Simulation summary

We ran DFT-PBEsol on W2TiRuIr4 in Pmm2 (1 + 1 superlattice) and found that its mean distance from Ti to its 12 nearest neighbours is 2.743 Å.